Simulation summary

Calculations on ordered Cs2K0.5Li0.5GaF6 [R-3m, #166] with r2SCAN yield an electron density of states mass of 0.49 m_e, an effective density of conduction states at 300 K of 8.7e+18 per cm³, a distance to the next conduction band of 1.32 eV, a hole density of states mass of 20 m_e, an effective density of valence states at 300 K of 2.3e+21 per cm³ and a distance to the next valence band of 0.04 eV.
Calculations on C7H5F2NO [P2_1, #4] with r2SCAN+rVV10 yield an electron density of states mass of 4.8 m_e, an effective density of conduction states at 300 K of 2.6e+20 per cm³, a distance to the next conduction band of 0.00 eV, a hole mass of 3.5 m_e, a hole density of states mass of 4.7 m_e and an effective density of valence states at 300 K of 2.5e+20 per cm³.
With r2SCAN+rVV10, we obtain for dihydropentaborane [P2_1/c, #14] an electron density of states mass of 5.1 m_e, an effective density of conduction states at 300 K of 2.9e+20 per cm³, a distance to the next conduction band of 0.00 eV, a hole mass of 3.4 m_e, a hole density of states mass of 3.4 m_e and an effective density of valence states at 300 K of 1.6e+20 per cm³.
With r2SCAN+rVV10, we obtain for C17H11NO [P-1, #2] an electron density of states mass of 2.4 m_e, an effective density of conduction states at 300 K of 9.6e+19 per cm³, a distance to the next conduction band of 0.05 eV, a hole mass of 7.8 m_e, a hole density of states mass of 6.1 m_e and an effective density of valence states at 300 K of 3.8e+20 per cm³.